## Cs₅AgCl₄ [I4/mmm, no. 139]
HSE06 results
theoretical smallest direct gap: 1.833 eV